AlSb with 10^19.3 beryllium dopant atoms per cubic centimetre, synthesized at 500 °C with the anion share set to 1
functional: VASP (PBEsol with hybrid band edges)
log10 of the p-type carrier density in 1/cm³: 19.30
log10 of the solubility limit in cm⁻³: 18.44
supersaturation Δμ: 0.271 eV

GaAs with 10^17 beryllium dopant atoms per cubic centimetre, synthesized at 1000 °C with the anion share set to 0.6
functional: HSE (33% exact exchange) defect energies in mass action
log10 of the p-type carrier density in 1/cm³: 16.98
supersaturation Δμ: -1.58 eV

solid solution of 30 mol% MoS2 in WS2, Nb-doped at a level of 10^16.2 cm⁻³, grown under hydrogen (10^−4 bar, 900 °C, anion share 1) and thermally annealed at 550 °C
functional: VASP (PBEsol)
remark: hydrogen from H2 or its compound with the anion, whichever gives it the lower chemical potential
log10 of the p-type carrier density in 1/cm³: 16.14
supersaturation Δμ: -1.65 eV

ZnTe, doped with 10^20 cm⁻³ Li, grown at 1000 °C with anion share 0.98
functional: VASP (PBEsol)
log10 of the p-type carrier density in 1/cm³: 19.99
acceptor binding energy: 0.0447 eV
log10 of the solubility limit in cm⁻³: 21.12
supersaturation Δμ: -0.305 eV